Calculated properties

formula & space group & system & theory & remark & result \\
\hline
Rh$_{2}$Si(111) surface & Pnma & outer planes as cut: Rh/Rh/Si/Si at depths of 0.0/0.2/0.8/1.0 Å, axes: 5.5 × 3.9 × 7.4 Å & rev-vdW-DF2 & not checked against measurements & work function φ 4.6 eV \\
gaseous GeH2Cl2 & - & name: dichlorogermane & ωB97M-V//ωB97X-D3(BJ) & not checked against measurements & first adiabatic ionization energy 10.90 eV; adiabatic electron affinity EA_ad 0.98 eV; vertical detachment energy of the anion 3.01 eV \\
gaseous SiFCl3 & - & name: trichlorofluorosilane & ωB97X-D3(BJ) & - & q$_{Hirshfeld}$(Si) 0.42 e; q$_{Hirshfeld}$(F) -0.18 e; Hirshfeld charge on each Cl atom -0.08 e \\
Ru(0001) slab carrying a complete H adlayer in the fcc hollows & - & HfCl4 adsorbed, 1.01 nm² cell, gas at 10 Pa & transition-state theory on optB88-vdW//r2SCAN+rVV10 & not checked against measurements; another reaction may be faster & log10(θ) at adsorption-desorption equilibrium for the intact molecule, 250 °C, reactions ignored -7.8 \\
Si–Si bond scission by OH⁻ in water for the silicon model cluster SiF$_{3}$–SiH$_{3}$ & - & 3 further explicit waters, etchant at 1 mol/L, associative path & PBE0-D3(BJ)/SMD//B3LYP-D4 & this method missed its lab check & G$_{rel}$ of the reactant complex (RC) at 25 °C, with the infinitely separated reactants set to zero 43.4 kJ/mol; free-energy difference at 25 °C (first intermediate, an adduct, minus separated reactants) 13.3 kJ/mol; ΔG(IM2) relative to isolated reactants (adduct, T = 25 °C) -64.6 kJ/mol; Gibbs energy of the third transition state relative to the separated reactants (Si-Si breaks, 25 °C) 7.0 kJ/mol; Gibbs free energy of intermediate 3 (bond cleaved, new group on the central atom) relative to the separated reactants at 25 °C -15.1 kJ/mol; Gibbs free energy of the fourth transition state (2 H transfers) relative to the separated reactants at 25 °C -10.9 kJ/mol \\
a free-standing (100) film of 8 cation layers cut from tetragonal (P42/nmc) Hf0.5Zr0.5O2 & - & indexed on a 3.6 × 3.6 × 5.2 Å cell, Hf and Zr in alternate planes, 2×1 cell, bare & r2SCAN+rVV10 & not checked against measurements; it may have no barrier to the lower form; only metastable & mean d(M–O_2c) on the lower-E$_{vac}$ face 2.05 Å; average Bader charge of 2-fold cation-coordinated oxygen at the lower-vacuum-level surface -1.25 e; mean d(M–O_3c) on the lower-E$_{vac}$ face 2.17 Å; average Bader charge of 3-fold cation-coordinated oxygen at the lower-vacuum-level surface -1.31 e \\
gas-phase ion-pair formation e⁻ + Al(allyl)3 → Al(allyl)2⁺ + allyl⁻ + e⁻ & - & - & r2SCAN-D4//ωB97X-D3(BJ) & not checked against measurements & thermochemical reaction threshold ΔE(0 K) 7.92 eV \\
WSi2 & I4/mmm & dissolved Ti, rich limits set by the pure elements or spontaneous vacancies, ignoring other compounds & r2SCAN & not checked against measurements; may not be converged with the cell's size; this route is in doubt & equilibrium activation energy for diffusion by the interstitial mechanism, relative to its most stable site (W-rich limit) 8.09 eV; equilibrium activation energy for diffusion by the interstitial mechanism, relative to its most stable site (Si-rich limit) 9.02 eV \\
substitutional nitrogen impurity (N_O) in amorphous In$_{2}$O$_{3}$ & - & at an O site originally bonded to In at 2.02 Å, In at 2.10 Å, In at 2.16 Å & DD-PBE0 & a learned potential made the glass; not checked against measurements, and a related check on crystals missed; one site in one model & incorporation energy of ½N$_{2}$ into the O vacancy (initial charge 0, final charge -1, Fermi energy at the CBM, negative if exothermic) 1.31 eV; incorporation energy of ½N$_{2}$ into the O vacancy (initial charge +2, final charge -1, Fermi energy at the CBM, negative if exothermic) 1.89 eV \\
adsorbed Co monomer on Cu(111) stretched biaxially by 3% & - & - & transition-state theory on PBEsol with r2SCAN+rVV10's prefactor & not checked against measurements; only a scale, as the barrier is under 3 kT & single-path hopping rate in the most favorable direction at 25 °C 3.1e+11 s⁻¹; single-path hopping rate in the most favorable direction at 100 °C 4.6e+11 s⁻¹; single-path hopping rate in the most favorable direction at 250 °C 7.2e+11 s⁻¹; single-path hopping rate in the most favorable direction at 400 °C 9.3e+11 s⁻¹ \\
WBr5* dissociation to WBr4* + Br* at the (110) surface of tungsten & - & - & RPBE//rev-vdW-DF2 & this method puts whole depositions too far uphill & reaction energy for separately adsorbed reactants and products -1.01 eV \\
α-cristobalite SiO2(101) with 4.9 single silanols per nm² & - & etch step (*O)3SiCl + HCl(g) → (*O)2SiCl2 + *OH (HCl breaking the Si-O back bond), 1.63 nm² cell & r2SCAN+rVV10 & this method missed its lab check on barriers & E$_{a}$ (from the adsorbed state) 1.70 eV; E(TS) − E(separated reactants) 1.35 eV; energy barrier for the reverse reaction 0.47 eV \\